| Crystal | Symmetry | System | Method | Remark | Result |
|---|---|---|---|---|---|
| α-AlF3 | R-3c | interstitial Mo | DFT-r2SCAN | - | Mo–F nearest-neighbour bond length for charge +4 1.97 Å; Mo–F nearest-neighbour bond length for charge +3 2.06 Å; Mo–F nearest-neighbour bond length for charge +2 2.07 Å; Mo–F nearest-neighbour bond length for charge +1 2.13 Å; Mo–F nearest-neighbour bond length for charge 0 2.06 Å; Mo–F nearest-neighbour bond length for charge -1 2.11 Å |
| α-CaF$_2$ | - | molybdenum-for-calcium substitution | DFT-r2SCAN | this charge state isn't settled | Mo–F nearest-neighbour bond length for charge -3 2.55 Å; magnitude of the Mo displacement from its lattice site for defect charge -3 0.56 Å |